DFT results

r2SCAN predicts that a neutral Ga vacancy in Fe5GaAl2 [I4/mmm] (32-atom cell) (remark: doubtful: it relaxed to a cell whose proportions differ from the given one's by over 8%) has a density of states within about 0.4 eV of the Fermi energy of 0.652 states/eV per atom, a DOS spin polarization near EF of -45.29 %, a total spin magnetic moment of the cell of 49.09 μ_B and a maximum spin magnetic moment on a single atom of 2.783 μ_B. r2SCAN gives SrCaSeS3 [Aem2] a bulk modulus B of 54 GPa.